Computed values

According to r2SCAN, Pt substituting for Pd in BaPdZn2 (Cmcm) (1 in 8) has an electronic DOS in a window of about ±0.4 eV centered on the Fermi energy of 0.462 states/eV per atom.